When Br substituting for S in Y4SeS2 [R-3m] (1 in 8) is calculated with HISS, the density of states within about 0.4 eV of the Fermi level is 0.445 states/eV per atom.